ZnTe(110) covered by InGaSb$_{2}$(100) [zincblende (110)] by r2SCAN+rVV10 → work of separation (WoS) 1.00 J m⁻², closest atomic contact across the interface 2.60 Å, dipole at the interface -0.12 eV
P4/mmm MnPt(001) on Pnnm RuP2(101) by r2SCAN+rVV10 → minimum distance across the interface d$_{min}$ 2.31 Å, interfacial dipole energy -0.48 eV
Pt$_{2}$Si(100) covered by Yb(100) by r2SCAN+rVV10 → work of interfacial separation 3.35 J m⁻², minimum distance across the interface d$_{min}$ 2.73 Å, Φ(Yb) − Φ(Pt$_{2}$Si) -2.60 eV
Pt/Ga$_{2}$AsSb(110) metal-semiconductor junction by r2SCAN with HSE06 band edges (remark: this method failed a lab check: a barrier's change between two contacts on one III–V crystal; this method failed a lab check: a barrier's change between two nitrides or other such compounds on Si or Ge) → Schottky barrier to the conduction band 0.16 eV, Schottky barrier to the valence band 0.25 eV
junction between ZnS$_{1-x}$Te$_{x}$ (x = 0.8125) and Hg$_{x}$Mg$_{1-x}$Se (x = 0.125) on a (001) InP substrate by HSE06 with spin–orbit coupling → conduction-band edge of Hg$_{0.125}$Mg$_{0.875}$Se above that of ZnS$_{0.1875}$Te$_{0.8125}$ -0.578 eV, valence-band edge of ZnS$_{0.1875}$Te$_{0.8125}$ above that of Hg$_{0.125}$Mg$_{0.875}$Se 1.340 eV, calculated band gap of ZnS$_{0.1875}$Te$_{0.8125}$ 1.869 eV, calculated band gap of Hg$_{0.125}$Mg$_{0.875}$Se 2.630 eV
Bi(0001)/single-layer PdSe$_{2}$ by r2SCAN+rVV10 → unrelaxed separation energy per unit area 0.415 J m⁻², vertical distance between the monolayer and the surface 2.658 Å, contact work function 4.231 eV, change in vacuum level upon adsorption of the 2D material 0.328 eV
Ti$_{2}$N/Ge(100) metal-semiconductor junction by r2SCAN with HSE06 band edges (remark: this method failed its lab check) → Schottky barrier to the conduction band 0.55 eV, Schottky barrier to the valence band 0.11 eV
PrCd(100) on top of SrMoO$_{4}$(001) by r2SCAN+rVV10 with HSE06 band edges (remark: this method failed a lab check: a barrier's change between two metals on one substrate; 4f levels left out) → Schottky barrier to the conduction band 0.42 eV, Schottky barrier to the valence band 4.77 eV